{"formula": "gas-phase reaction AlI → Al + I", "xc": "a collision-limit estimate on CCSD(T)//PBE0-D3(BJ) with Lindemann falloff", "remark": "not checked against measurements", "decadic logarithm of the maximum rate coefficient in s⁻¹ at 300 °C in 100 Pa of N2": -24.9}
{"formula": "gas-phase reaction Pt(CH3)2(CO)2 → Pt(CH3)(CO)2 + CH3", "xc": "a collision-limit estimate on CCSD(T)//PBE0-D3(BJ) with Lindemann falloff", "remark": "not checked against measurements", "decadic logarithm of the maximum rate coefficient in s⁻¹ at 300 °C in 100 Pa of N2": -6.9}